Computed values

Formula & Space group & Method & Result \\
\hline
YSrCsBr6 & Pc, #7 & DFT-HSE06 & theoretical energy gap 5.32 eV \\
Ba3Ge2N2 & P2_1/m, #11 & DFT-PBE & net magnetization 0.00 μ_B/atom \\